With r2SCAN+rVV10, we obtain for H2 adsorbed on methylated amorphous SiO2 (a model of SiOCH), with 2.8 Si-CH3 and 1.4 OH per nm², carrying the product of O-H* + Ru(acac)2(CO)2 → O-Ru(acac)(CO)2* + Hacac (surface cell area 1.45 nm²) (remark: one patch of a glass that a learned potential made; the slab may have a lower form) a d(H_ads–Ru_surf), shortest of 1.75 Å, a Δd/d0 of the molecule's most elongated H-H bond upon adsorption of 13 % and a net Bader charge of the adsorbed molecule of 0.04 e.